First-principles data

phosphorus vacancy near the interface of Al2O3 with the In-terminated (001) surface of InP, 1.9 Å into the InP from interface 2, the lower cation-terminated (001) face of InP against Al2O3, at a site bonded to 4 In
functional: HSE06 hybrid DFT
remark: one site in one model; one charge is only metastable; the defect moves or rebonds away from this site; includes a wider rearrangement of the stack; this method missed its lab check
Fermi level position above the InP VBM where the stable charge state changes between +1 and 0: 1.71 eV
energy from the +1/0 defect transition level up to the InP CBM: -0.39 eV
E(+1/0) − EV, with EV of amorphous Al2O3: 3.01 eV
E_CBM(a-Al2O3) − ε(+1/0): 2.43 eV

interstitial H in the near-interface region of the HfO2/In-terminated InP(001) system, 1.3 Å into the InP from interface 2, the lower cation-terminated (001) face of InP against HfO2, bonded to 1 O at charge +1, bonded to 1 Hf + 1 In at charge -1
functional: r2SCAN meta-GGA
remark: one site in one model; a metastable level in HSE06; its depth differs with its charge; the same calculation in HSE06 missed its lab check
Fermi level position above the InP VBM where the stable charge state changes between 0 and -1: 0.53 eV